Simulation summary

[DD-PBE0 on HSE06 geometries] wurtzite AlN (space group P63mc), Be on Al's site next to a vacancy of N, charge -1, spin 1/2, about Cs symmetry, nucleus: N with 4 Al at 1.87 to 1.92 Å, 3.66 Å from the atom with the most spin, mean of 2 alike (remark: the sign means little, as η is near 1): e²Qq/h (¹⁴N) = -0.24 MHz